[scalar-relativistic r2SCAN] an isolated pair of neutral Kr and Mo atoms, lowest electronic state found: energy of the next electron configuration found above the lowest (1.1 Å apart) = 0.29 eV, energy of the next electron configuration found above the lowest (1.2 Å apart) = 0.47 eV, energy of the next electron configuration found above the lowest (1.3 Å apart) = 0.03 eV, energy of the next electron configuration found above the lowest (1.4 Å apart) = 0.35 eV, energy of the next electron configuration found above the lowest (1.5 Å apart) = 0.82 eV, energy of the next electron configuration found above the lowest (1.8 Å apart) = 0.82 eV
[LDA] HfO2 with the monoclinic P21/c structure and 37.5% cationic substitution by Sn, fully relaxed Hf20Sn12O64 supercell, one special quasi-random structure (remark: not checked against measurements; the monoclinic phase is strongly distorted): mean optical permittivity = 4.89
[HSE06] tetragonal (P42/nmc) ZrO2 with Gd on 12.5% of the cation sites and F on 6.25% of the anion sites, stress-free, one quasi-random Zr28Gd4O60F4 cell (remark: not checked against measurements; the tetragonal cell is distorted, and is tetragonal only on average): mean optical permittivity = 4.51
[ωB97X-D3(BJ)] gaseous P(NH2)⁻, doublet, anion of: amidophosphorus: P-N distance = 1.757 Å
[CCSD(T)//ωB97X-D3(BJ)] the gas-phase ion-pair formation e⁻ + WF3 → WF2⁺ + F⁻ + e⁻ (remark: not checked against measurements; a ground state's spin is unsure): thermochemical threshold energy at 0 K = 10.41 eV
[r2SCAN+rVV10] freestanding AlN thin film with (0001) orientation and 4 cation layers derived from the wurtzite structure (P63mc), bare, faces named by its polarization as cut (remark: not checked against measurements; the film left that phase as it relaxed, and what it became depends on the search): mean cation Bader charge in cation layer 1 (counted from the polarization's positive face) = 2.41 e, mean cation Bader charge in cation layer 2 (counted from the polarization's positive face) = 2.44 e, mean cation Bader charge in cation layer 3 (counted from the polarization's positive face) = 2.44 e, mean cation Bader charge in cation layer 4 (counted from the polarization's positive face) = 2.41 e
[transition-state theory on rev-vdW-DF2//r2SCAN+rVV10] amorphous Ta2O5 with 4.7 OH/nm², reaction [C4H9S]* + MoCl5 → Cl* + [C4H9S]MoCl4 at a full inhibitor layer of butanethiol (bound by BuSH + OH* → C4H9S* + H2O; 3.1 per nm²), 1.27 nm² slab cell, gas phase at 10 Pa (remark: not checked against measurements; a higher saddle may lie on the way; from a constrained structure, not a true saddle; one patch of a glass that a learned potential made; the products lie above the transition state; the slab has a lower form; with estimated vibrations): Arrhenius activation energy of the reaction from the adsorbed state (400 °C) = 0.25 eV, log10 of the rate constant of the reaction from the adsorbed state in s⁻¹ (400 °C) = 11.3
[r2SCAN] cubic gold (No. 225), isolated 1.19 nm thick (111) slab, [10-1] transport, 5 ML slab, 300 K (remark: not checked against measurements): ballistic conductance per width = 14.3 G₀/nm, ballistic conductance per cross-sectional area = 0.933 ×10¹⁵ S/m², ratio to the bulk's ballistic conductance per area = 1.03, ratio to the bulk's conductivity (at the same constant relaxation time) = 0.995
[scalar-relativistic r2SCAN] an isolated pair of neutral Cl and Rh atoms, lowest electronic state found, classical scattering by the repulsive part of the potential, Cl striking Rh at rest, by laboratory energy (remark: not checked against measurements): nuclear stopping cross section (at 134 eV) = 189 eV Å², nuclear stopping cross section (at 403 eV) = 361 eV Å², nuclear stopping cross section (at 1344 eV) = 641 eV Å², nuclear stopping cross section (at 4033 eV) = 936 eV Å²
[PBEsol + Boltzmann transport with a constant mean free path] tetragonal Ca5Si3 (No. 140), r2SCAN-optimized geometry (remark: the same calculation in r2SCAN missed its lab check; the structure isn't fully relaxed; the mean Hall coefficient's sign depends on the scattering that is assumed): ordinary weak-field Hall coefficient at 295 K (negative if electron-like) (field along a) = 29.1 ×10⁻¹⁰ m³/C, ordinary weak-field Hall coefficient at 295 K (negative if electron-like) (field along c) = -33.3 ×10⁻¹⁰ m³/C, ordinary weak-field Hall coefficient at 295 K (negative if electron-like) (averaged over directions) = 8.27 ×10⁻¹⁰ m³/C
[optB86b-vdW on r2SCAN geometries] cubic RuTi (No. 221), vacancy-mediated migration of Mo, substitutional on the Ru site, paired with a Ru vacancy, chemical potentials limited by the elemental phases or spontaneous vacancy formation, competing compounds neglected (remark: the same calculation in r2SCAN missed its lab check; an upper bound; diffusion in real samples may be far faster): activation energy of diffusion with equilibrium vacancies (Ru-rich) = 6.85 eV, activation energy of diffusion with equilibrium vacancies (Ti-rich) = 5.32 eV
[PBEsol] hydroxylated (101) face of α-cristobalite SiO2 with 4.9 OH nm⁻² present as single silanols, band of the C-C stretch of CH bonded to two C and Ru (mixed with the bend of CH bonded to two C and Ru; the lower in wavenumber of 2 such; 2 modes per cell) at the reacting site after the step O-H* + Ru(EtCp)(dmpd) → O-Ru(EtCp)* + Hdmpd (dmpd = 2,4-dimethylpentadienyl), 1.6 nm² supercell (remark: not checked against measurements; the product may have lower forms): infrared intensity (per cell, field normal to the surface) = 2.2 km/mol
[r2SCAN+rVV10] H-covered Si(110), reaction Ga(CH3)3(g) + H* → Ga(CH3)2* + CH4(g) (exchange with a surface group; the two bonds swap partners) at a surface Si atom, 1.25 nm² cell: change in the cell's outward dipole (at the transition state, from the surface before the step) = 0.25 e Å, Hirshfeld charge of the reacting Si atom (at the transition state) = 0.00 e, Hirshfeld charge of the reacting H atom (at the transition state) = 0.00 e, Hirshfeld charge of the reacting Ga atom (at the transition state) = 0.37 e, Hirshfeld charge of the reacting C atom (at the transition state) = -0.18 e, change in the cell's outward dipole (after the step, with any gaseous product gone, from the surface before the step) = 0.14 e Å
[PBE0-D3(BJ)] the gas-phase reaction Sc(Me-amd)3 → Sc(CH3NC(CH2)NCH3)(Me-amd) + HMe-amd, HMe-amd: N,N'-dimethylacetamidine, Me-amd: N,N'-dimethylacetamidinate: magnitude of the transition state's imaginary frequency = 578 cm-1, C-H distance in the transition state (breaking bond) = 1.663 Å, Sc-N distance in the transition state (breaking bond) = 2.587 Å, N-H distance in the transition state (forming bond) = 1.167 Å
[ωB97M-V//ωB97X-D3(BJ)] gas-phase dissociation SnMe3(CH2SiMe3) → SnMe3 + CH2SiMe3 (remark: not checked against measurements): bond dissociation energy at 0 K = 3.05 eV
[r2SCAN + transition-state theory] H interstitial in amorphous In-Ga-Zn-O (In:Ga:Zn = 5:1:3) (remark: a learned potential made the glass; the activation energy is too high, to judge by measurements): standard deviation over samples of the activation energy of the defect's diffusivity (charge +1, 100 to 400 °C) = 0.24 eV
[RPBE//rev-vdW-DF2] Si(CH3)3(OC(CH3)(CHC(CH3)(O))) adsorbed on Ru(0001) (remark: the same calculation in rev-vdW-DF2 missed its lab check): adsorption energy (negative if bound) = 0.18 eV, formation energy (against CH4(g), H2O(g), SiH4(g) and H2(g)) = 7.26 eV
[HSE06 on r2SCAN geometries] amorphous indium gallium zinc oxide with an atomic ratio of In:Ga:Zn = 4:2:3, O atom (bonded to 3 In; 2.90 Å from the defect) at an O vacancy (charge +2; the missing O was bonded to 1 In, 1 Ga and 1 Zn; nearest metals Zn at 2.2 Å, In at 2.2 Å, Ga at 2.3 Å, Zn at 3.3 Å and In at 3.4 Å) (remark: such values missed their lab check; a learned potential made the glass; the sign means little, as η is near 1): quadrupole coupling C_Q of ¹⁷O = 5.31 MHz
[PBE0-D3(BJ)//ωB97X-D3(BJ)] gaseous Co(CO)⁻, triplet, anion of: carbonylcobalt (remark: the singlet is spin-contaminated, so the true gap is probably about twice this): electronic energy of the singlet relative to the triplet = 0.26 eV
[LAK on r2SCAN geometries] amorphous indium zinc oxide with an atomic In:Zn ratio of 2:1, In atom (bonded to 4 O; to 5 O without the defect; 2.15 Å from the defect) at an O vacancy (charge 0; the missing O was bonded to 3 In and 1 Zn; nearest metals In at 1.7 Å, Zn at 1.8 Å, In at 2.2 Å, In at 3.0 Å and In at 3.3 Å) (remark: such values missed their lab check, which had only other elements; a learned potential made the glass; it may ionize in a larger cell): quadrupole coupling C_Q of ¹¹⁵In = 215 MHz
[scalar-relativistic MP2] manganese–tellurium neutral-atom pair in isolation, ΔE = E_pair − ΣE_atom, lowest electronic state identified (remark: not checked against measurements): interaction energy (1.3 Å apart) = 45.39 eV, interaction energy (1.5 Å apart) = 19.64 eV, interaction energy (1.6 Å apart) = 12.28 eV, interaction energy (1.8 Å apart) = 3.758 eV, interaction energy (2 Å apart) = -0.011 eV, interaction energy (2.2 Å apart) = -1.434 eV
[scalar-relativistic MP2] gold–mercury neutral-atom pair in isolation, lowest state found, classical two-body scattering using the repulsive portion of V(R), COM collision energy (remark: not checked against measurements): momentum-transfer cross section (at 100 eV) = 6.13 Å²
[PBEsol ΔSCF on r2SCAN+rVV10 geometries] bare CoSi2(111), ending in a Si-Co-Si trilayer, surface Co atom (bonded to 7 Si, and to Cl of the adsorbate; 0.5 Å below the adsorbate-free surface's top heavy atom; one of 2 alike) beside reacted SiCl4 (split into Cl2Si (on Co) and 2 × Cl (on Co and Si)), coverage 0.91 per nm² (remark: its lab check passed, but had no case like this; other products may be lower): core-level Co 2p3/2 binding-energy shift (relative to the substrate's own line) = -0.23 eV
[RPBE on rescaled r2SCAN geometries] IrAl (Pm-3m), free-standing 0.75 nm thick (100) film, 5 atomic layers, both faces Al-terminated: density of states at the Fermi level = 0.435 states/(eV atom)
[transition-state theory on r2SCAN+rVV10] clean Cu(111), reaction [C4H9S]* + Hf(NEtMe)4 → NEtMe* + [C4H9S]Hf(NEtMe)3* (Hf(NEtMe)4 = tetrakis(ethylmethylamido)hafnium) at a full inhibitor layer of butanethiol (bound by BuSH → C4H9S* + ½ H2; 6.1 per nm²), less one molecule per cell,, 1.48 nm² slab cell, gas phase at 10 Pa (remark: not checked against measurements; a higher saddle may lie on the way; a surface atom is drawn up, over an unknown barrier; an inhibitor lifts off the surface, over an unknown barrier; an unconfirmed saddle; with estimated vibrations): log10 of the prefactor of the reaction from the adsorbed state in s⁻¹ (250 °C) = 12.4, log10 of the rate constant of the reaction from the adsorbed state in s⁻¹ (250 °C) = -13.9
[r2SCAN+rVV10] BPSG with an atomic ratio B:P:Si = 3:2:14 (modeled as Si28B6P4O75), reaction P-O + H2 → P-H + H-O of one molecule with one P-O bond, for one 1.58 Å P–O bond chosen for a low-energy transition state, attacked P bonded to 4 O, leaving O bonded to 1 P and 1 Si with a bond angle of 122° (remark: the glass is a bond-switching model; the highest of 3 saddles; the H passes by way of another atom; a higher saddle may lie on the way): zero-point correction to the transition-state energy (relative to the free gas and the empty glass) = 0.17 eV
[HISS] near-interface N vacancy in SiO2/Si3N4, 3.1 Å deep in amorphous Si3N4 measured from interface 1, site bonded to 3 Si atoms, Fermi level at its own VBM, N2 molecules as reservoir (remark: one site in one model; not converged with the cell's size; not checked against measurements): formation energy (charge -3) = 15.47 eV, formation energy (charge -4) = 20.11 eV
[PBEsol on r2SCAN geometries] cubic molybdenum (No. 229), Zr_Mo at the unstable stacking fault along the 1/2[1-11] slip path on (110) (remark: not checked against measurements): segregation energy (on the site nearest the fault plane, negative if bound) = -0.235 eV
[PBEsol on r2SCAN+rVV10 geometries] (Sc, Cl) co-doped anatase TiO2 (1 Sc_Ti + 1 Cl_O in 8 f.u.), stress-free P1 structure, lowest-energy arrangement identified, parent anatase axes, a ≤ b (remark: not checked against measurements; functionals give different space groups): mean Born effective charge of Ti along a = 6.10 e, mean Born effective charge of Ti along b = 5.86 e, mean Born effective charge of Ti along c = 5.60 e, mean Born effective charge of Sc along a = 4.77 e, mean Born effective charge of Sc along b = 3.90 e, mean Born effective charge of Sc along c = 4.22 e
[rev-vdW-DF2] solid Ru(C8H10O)(acac)2 (C8H10O has SMILES C1=CC2CC=CC(C1)O2), P-1 molecular crystal with 2 formula units in the primitive unit cell: mean Ru-O bond length = 2.080 Å, mean Ru-C bond length = 2.189 Å, shortest intermolecular C-H contact = 2.68 Å, shortest intermolecular H-H contact = 2.16 Å, shortest intermolecular O-H contact = 2.50 Å
[LDA] rutile TiO2, (100) film strained 25% of the way to the lattice of MoO2, space group Pnnm, the ideal rutile cell's axes, single domain at 0 K and fixed strain (remark: the same calculation in r2SCAN+rVV10 missed its lab check; undoped rutile TiO2 comes out much too soft): mean static permittivity = 199, static permittivity normal to the film = 156, static permittivity along a = 156, static permittivity along b = 194, static permittivity along c = 249
[ωB97M(2)//PBE0-D3(BJ)] the gas-phase reaction TeMe(NCO) → TeMe + NCO (remark: not checked against measurements; spin-orbit coupling is treated only roughly): bond dissociation enthalpy at 298 K = 256.5 kJ/mol